| compound | symmetry | system | observed | method | remark | result |
|---|---|---|---|---|---|---|
| ZnBeSi<sub>2</sub>P<sub>4</sub> | I-4, No. 82 | - | - | r2SCAN+SOC | - | intrinsic a-axis thermopower at 900 K -79 μV K⁻¹; intrinsic S<sub>cc</sub>(900 K) -106 μV K⁻¹ |
| Na2Si2O5 | P21/c | electrons | - | HSE06+SOC | - | Seebeck coefficient S at T = 900 K and doping concentration 1e+18 cm⁻³ -547 μV K⁻¹; Seebeck coefficient S at T = 900 K and doping concentration 1e+19 cm⁻³ -350 μV K⁻¹; Seebeck coefficient S at T = 900 K and doping concentration 1e+20 cm⁻³ -165 μV K⁻¹ |
| Li<sub>12</sub>Na<sub>3</sub>RbSi<sub>4</sub>O<sub>16</sub> | I4/m, No. 87 | - | - | HSE06 | - | electronic part of the relative permittivity (ε<sub>el</sub>) 2.50; index of refraction (n) 1.58; double refraction 0.006; below-gap reflectance 0.051; α<sub>e</sub> 29.5 Å³ per formula unit |
| Cs<sub>2</sub>PSe<sub>5</sub> | P-1, No. 2 | conduction-band electrons | - | HSE06+SOC | - | Seebeck coefficient S at T = 600 K and doping concentration 1e+18 cm⁻³ -639 μV K⁻¹; Seebeck coefficient S at T = 600 K and doping concentration 1e+19 cm⁻³ -441 μV K⁻¹; Seebeck coefficient S at T = 600 K and doping concentration 1e+20 cm⁻³ -245 μV K⁻¹; Seebeck coefficient S at T = 600 K and doping concentration 1e+21 cm⁻³ -59 μV K⁻¹ |
| CdCs<sub>3</sub>Br<sub>5</sub> | I4/mcm, No. 140 | - | - | r2SCAN and r2SCAN+rVV10 | - | static k value 6.6 |
| Cr<sub>8</sub>Fe<sub>3</sub>MgO<sub>16</sub> | P-4m2, No. 115 | - | - | r2SCAN+U | - | square root of the c-axis mean-square displacement (MSD) of O at 298 K 0.068 Å; rms displacement of O perpendicular to c at 298 K 0.068 Å |
| PdMn<sub>2</sub>O<sub>6</sub> | C2/m, No. 12 | T/K = 600 | - | r2SCAN+U+rVV10 | - | median phonon group velocity (heat-carrying modes, minimum-κ direction) 1.4 km s⁻¹; τ<sub>median</sub> of heat carriers along the axis of smallest κ 21 ps |
| NiScAs | F-43m, No. 216 | - | - | r²SCAN | signs depend on the cell's orientation | piezoelectric matrix element d<sub>14</sub> (strain-charge form) 5.0 pC/N |
| CdSeO4·H2O | P21/c | at 300 K | - | r²SCAN | - | intragranular κ<sub>lat</sub> along the a axis (grain size 100 nm) 1.3 W m-1 K-1; b-axis lattice thermal conductivity of a single 100 nm grain 1.4 W m-1 K-1; lattice contribution to the thermal conductivity along c within one grain of size 100 nm 0.98 W m-1 K-1 |
| AgBa<sub>4</sub>Sb<sub>3</sub>O<sub>12</sub> | Im-3m, No. 229 | holes in the valence band | - | r2SCAN+SOC | The undoped crystal's own electrons and holes change the coefficient by 10 μV/K or more up to 10¹⁹ per cm³ at 600 K and up to 10²⁰ at 900 K, and the second set's often at heavier doping and lower temperature too. Those values, of which some even have their sign reversed, hang on the gap, and on giving electrons and holes the same relaxation time. r2SCAN usually makes a gap too narrow. HSE06 gives these bands a gap of 1.23 eV | Seebeck coefficient S at T = 900 K and doping concentration 1e+18 cm⁻³ -183 μV K⁻¹; Seebeck coefficient S at T = 900 K and doping concentration 1e+19 cm⁻³ -90 μV K⁻¹; Seebeck coefficient S at T = 900 K and doping concentration 1e+20 cm⁻³ 324 μV K⁻¹; Seebeck coefficient S at T = 900 K and doping concentration 1e+21 cm⁻³ 183 μV K⁻¹ |
| EuIr2P2 | P3221 | - | - | r²SCAN | - | square root of the c-axis mean-square displacement (MSD) of Eu at 298 K 0.082 Å; rms displacement of Eu perpendicular to c at 298 K 0.085 Å; square root of the c-axis mean-square displacement (MSD) of Ir at 298 K 0.061 Å; rms displacement of Ir perpendicular to c at 298 K 0.069 Å; square root of the c-axis mean-square displacement (MSD) of P at 298 K 0.067 Å; rms displacement of P perpendicular to c at 298 K 0.071 Å |
| ErAsSe | Pnma, No. 62 | - | - | r²SCAN | without LO-TO splitting | highest-frequency Γ mode without LO–TO splitting 189 cm^-1 |
| VZrBa<sub>2</sub>O<sub>6</sub> | I4/mmm, No. 139 | - | - | r2SCAN+U and HSE06 | - | static k value 78.6 |
| BaSr2S3 | P-3m1 | at 300 K | - | r2SCAN+rVV10 | - | 50% thermal conductivity accumulation frequency 51 cm^-1; 90% thermal conductivity accumulation frequency 122 cm^-1 |
| AgCu2F6 | C2/m | at 300 K | - | r²SCAN | - | 50% thermal conductivity accumulation frequency 53 cm^-1; 90% thermal conductivity accumulation frequency 173 cm^-1 |
| ZnTe | P6<sub>4</sub>22, No. 181 | - | ZnTe (zincblende, F-43m): electronic permittivity 7.3 | r2SCAN+rVV10 and r2SCAN | - | position of the strongest Raman peak 57 cm^-1; Raman peak area percent (strongest line) 33; Raman scattering efficiency of the most intense mode 1700 ×10⁻⁹ per cm per sr; total Raman efficiency S<sub>tot</sub> 5000 ×10⁻⁹ per cm per sr; mean ε<sub>∞</sub> 10.86 |